Computed values

crystal & symmetry & functional & result \\
\hline
SrGeO3 & Pm-3m & r2SCAN meta-GGA & magnetic moment per atom 0.0 μB per atom \\
In$_3$S$_4$ & Fd-3m, No. 227 & linear response in r²SCAN & total EPC strength 1.47 \\